Formula; Space group; System; Functional; Remark; Result
HfTiVSe₆; -; point defect Va_{Se}× (next to 2 Hf and 1 Ti) in a sheet, periodic cell with 27 atoms; HSE06 hybrid DFT; -; "spin polarization ratio near the Fermi energy 54.38 %; total spin moment m_s of the cell 5.002 Bohr magnetons; maximum spin magnetic moment on a single atom 1.928 Bohr magnetons"
Ti₅Co₄Al; P4/mmm; -; GGA-PBEsol; doubtful; spin polarization ratio near the Fermi energy 10.69 %
TaNb₂MoCo₁₂; I4mm; point defect V_{Nb}× (site 1 of 2), periodic cell with 32 atoms; r2SCAN meta-GGA; -; "spin polarization ratio near the Fermi energy -63.21 %; total spin moment m_s of the cell 17.65 Bohr magnetons; maximum spin magnetic moment on a single atom 1.325 Bohr magnetons"
Y₂Co₄Si₃P; P4mm; point defect Hᵢ×, periodic cell with 40 atoms; GGA-PBEsol; doubtful: the average over energy may be far from the value at the Fermi level itself, and can even change the other way; spin polarization ratio near the Fermi energy 7.94 %
WPt₆Ni; P4/mmm; -; TASK; doubtful; "spin polarization ratio near the Fermi energy -35.38 %; maximum spin magnetic moment on a single atom 0.994 Bohr magnetons"
NiCu(001) surface; C2/m; thickness t = 8.5 Å; vdW-DF-cx; doubtful; spin polarization ratio near the Fermi energy -50.30 %
NdP5; P21/m; -; N12; -; "spin polarization ratio near the Fermi energy 76.21 %; maximum spin magnetic moment on a single atom 3.083 Bohr magnetons"
TiPdNiAu; -; thin (100)-oriented layer, ≈8 Å thick, Au → Cu substitution at the outermost Au sites; r2SCAN meta-GGA; -; "spin polarization ratio near the Fermi energy 18.84 %; maximum spin magnetic moment on a single atom 0.719 Bohr magnetons"
TaMn₂Ge; P4/mmm; point defect Pb_{Ta}, substitution level 1/8; r2SCAN meta-GGA; doubtful: the average over energy may be far from the value at the Fermi level itself, and can even change the other way; spin polarization ratio near the Fermi energy -12.08 %
T′-La₄Ni₃O₈; -; point defect Se_{Ni} (site 2 of 2), substitution level 1/6; DFT-LDA; doubtful; spin polarization ratio near the Fermi energy -25.86 %
NpPd₂Ge₂(100) surface; I4/mmm; thickness t = 8.2 Å; r2SCAN meta-GGA; -; "spin polarization ratio near the Fermi energy 17.68 %; maximum spin magnetic moment on a single atom 4.054 Bohr magnetons"
Ir2InO6; P-31m; neutral O vacancy, 27-atom cell; r2SCAN meta-GGA; -; spin polarization ratio near the Fermi energy -20.26 %
Sr₃TiFe₂O₉; P-3m1; point defect V_{O}× (next to 1 Fe and 1 Ti), periodic cell with 45 atoms; r2SCAN meta-GGA; doubtful; spin polarization ratio near the Fermi energy -10.17 %
Ti₂CrRh₂CoAl₂; P-4m2; -; r2SCAN meta-GGA; doubtful: the average over energy may be far from the value at the Fermi level itself, and can even change the other way; spin polarization ratio near the Fermi energy -19.27 %
Ru₆NiCu₂Al₅; P4mm; point defect Fe_{Ru} (site 3 of 6), 16.7% Fe substitution; MGGAC; -; "spin polarization ratio near the Fermi energy -26.69 %; maximum spin magnetic moment on a single atom 2.430 Bohr magnetons"
Fe₃GaAl₂; P4/mmm; -; r2SCAN meta-GGA; doubtful: the average over energy may be far from the value at the Fermi level itself, and can even change the other way; spin polarization ratio near the Fermi energy -17.05 %